Computed values

compound & space group & case & functional & remark & energy of formation [eV] \\
\hline
Ti$_2$ZnAl & P4/mmm, no. 123 & neutral Al on the Zn site, relative to the pure elements, supercell of 32 atoms & PBEsol & - & -0.3 \\
Sc6PtSe2 & P-62m & neutral Se interstitial, 27-atom cell, from the pure elements & HSE06 & doubtful: it includes the strain energy of another functional's geometry & -0.3 \\
Zr$_2$AuAl$_3$ & R$\bar{3}$m, no. 166 & neutral Al monovacancy, relative to the pure elements, supercell of 48 atoms & PBEsol & - & 2.7 \\
Si15C & Cmm2 & neutral C interstitial, 32-atom cell, Si-rich & PBEsol & - & 1.5 \\
La$_4$RhPtTe$_2$ & P2/m, no. 10 & neutral Rh on the Te site (site 1 of 2), relative to the pure elements, supercell of 32 atoms & PBEsol & - & 3.0 \\
W$_3$Mo & I4/mmm, no. 139 & neutral W monovacancy (site 1 of 3), 32-atom supercell, W-rich conditions & r2SCAN & - & 3.6 \\
NaZnSO4F & C2/c & neutral Na vacancy, 32-atom cell, from the pure elements & HSE06 & doubtful: it includes the strain energy of another functional's geometry & 6.3 \\
Pd$_{12}$CuSb$_3$ & P4/mmm, no. 123 & neutral Pd monovacancy (site 5 of 5), relative to the pure elements, supercell of 32 atoms & r2SCAN & - & 0.7 \\
La$_3$Ru$_2$Sn$_7$ & P2/m, no. 10 & neutral Sn on the Ru site, relative to the pure elements, supercell of 24 atoms & HSE06 & doubtful: it includes the strain energy of another functional's geometry & 2.1 \\
YCu3O4 & Pm-3n & neutral C interstitial, 32-atom cell, from the pure elements & MS0 & doubtful: it includes the strain energy of another functional's geometry & 4.2 \\
SrAg$_8$Ga$_4$ & C2/m, no. 12 & neutral Ga monovacancy, relative to the pure elements, supercell of 26 atoms & HSE06 & doubtful: it includes the strain energy of another functional's geometry & 0.8 \\
In$_5$GaAs$_2$Sb$_4$ & P1, no. 1 & neutral Sb monovacancy (site 2 of 4), relative to the pure elements, supercell of 36 atoms & HSE06 & doubtful: it includes the strain energy of another functional's geometry & 2.6 \\
Hf$_2$Pt$_3$Pd$_3$ & P6$_3$/mmc, no. 194 & neutral Pt on the Pd site, relative to the pure elements, supercell of 32 atoms & PBEsol & - & -0.2 \\
AgCuHgGeTe$_4$ & I$\bar{4}$, no. 82 & neutral Ge on the Ag site, relative to the pure elements, supercell of 32 atoms & mBEEF & doubtful: it includes the strain energy of another functional's geometry & 1.5 \\
HgCr$_2$Se$_4$ & Fd$\bar{3}$m, no. 227 & neutral Cr monovacancy, relative to the pure elements, supercell of 28 atoms & PBEsol & - & 2.6 \\
Ru$_2$CuAl$_3$ & P4/mmm, no. 123 & neutral O interstitial defect, relative to the pure elements, supercell of 24 atoms & r2SCAN & doubtful & -2.2 \\